Simulation summary

We ran MS-B86bl on In2Al3As3P2 (space group R3m) and found that its calculated band gap is 1.6 eV.

We ran GAM on LiZr3 (space group Cmcm) and found that its volume is 22 Å³ per atom.

We ran r²SCAN on monoclinic BiCsSeS (space group Cm) and found that its mean electronic relative permittivity is 7.470 and its long-wavelength refractive index (mean over directions) is 2.733.

When trigonal Sn2ZrS3Se3 (space group P3m1) (using the ZrPt2S3Se3 cell parameters) is calculated with r2SCAN+D3(BJ), the mean distance to the nearest neighbour is 2.587 Å and the mean distance from the Sn site to its 6 nearest neighbours is 2.569 Å.

When BaMgZn2 (space group Amm2) is calculated with MACE-MPA-0 (machine-learned potential), the lowest optical phonon at the zone centre (negative if imaginary) is 57.50 cm⁻¹.

When rhombohedral AuScO2 (space group R-3m) is calculated with evGW0@PBEsol, the calculated smallest direct gap is 3.268 eV.

We ran MACE-MPA-0 (machine-learned potential) on SrFePtP2 (space group I-4m2) (remark: without LO-TO splitting) and found that its highest zone-center phonon frequency is 285 cm⁻¹.

When zincblende boron monoarsenide ([001] axis strained uniaxially by +1.5%) is calculated with PBEsol+D3, the calculated band gap is 1.2 eV. Measurements on unstrained BAs (F-43m) find a band gap of 1.8 eV (approximate value).

We ran GGA-PBEsol on tetragonal RuHf2Mg3 (space group P4/mmm) and found that its lowest optical phonon at the zone centre (negative if imaginary) is 37.48 cm⁻¹.

When Ge5S4Se (space group I4/mmm) is calculated with TM, the calculated band gap is 0.0 eV.

We ran optB88-vdW on rhombohedral Pd2LaSi (space group R-3m) and found that its volume is 21 Å³ per atom.

We ran SevenNet-0 (machine-learned potential) on LaPtP (space group P63/mmc) and found that its volume is 21 Å³ per atom.